## amorphous TiO<sub>2</sub> surface with an OH density of 4.1 nm⁻², reaction O-[C6H11]* + Hf(NMe2)4 → O-Hf(NMe2)3* + [C6H11]NMe2 (Hf(NMe2)4 = tetrakis(dimethylamido)hafnium) at a full inhibitor layer of 3-hexyne (bound by hexyne + H* → C6H11*; 2.7 per nm²), less one molecule per cell,, lateral cell area: 1.46 nm²
r²SCAN+rVV10 results
remark: one patch of a glass that a learned potential made
Bader charge of the reacting O atom at the transition state: -1.23 e
Bader charge of the reacting C atom at the transition state: 0.58 e
Bader charge of the reacting Hf atom at the transition state: 2.47 e
Bader charge of the reacting N atom at the transition state: -1.10 e

## am-W<sub>39</sub>Si<sub>23</sub>N<sub>38</sub>, without spin polarization
r2SCAN results
remark: not checked against measurements; a learned potential made the glass; rough, from one cell
bulk modulus: 190 GPa

## the reaction Ru(CH3)Cl(CO)3* + H* → RuCl(CO)3* + CH4* on Ru(0001)
RPBE//rev-vdW-DF2 results
remark: this method puts whole depositions too far uphill
Δ<sub>r</sub>E for separately adsorbed species: -0.64 eV

## Si at the Al(111)/TiN(111) coincidence interface with Ti-terminated TiN, solute coverage 1 atom per 0.90 nm², 13:12 coincidence cell, 16.1° rotation, TiN strained -1.7% and -1.7%
r2SCAN results
remark: this method missed its lab check; an idealized interface, with no sites tried inside the TiN; the fracture surfaces are metastable; the conductor would break within itself first
effect of solute on work of separation, per solute atom, Rice-Wang (positive = cohesion-enhancing, negative = embrittling), TiN-side fracture surface carrying the solute: -0.34 eV
change in ideal work of separation per unit area on solute segregation, solute remaining on the TiN surface: -0.06 J/m2